| crystal | symmetry | method | volume [Å³/atom] |
|---|---|---|---|
| LaIClF | R3m | r²SCAN+rVV10 | 27.5 |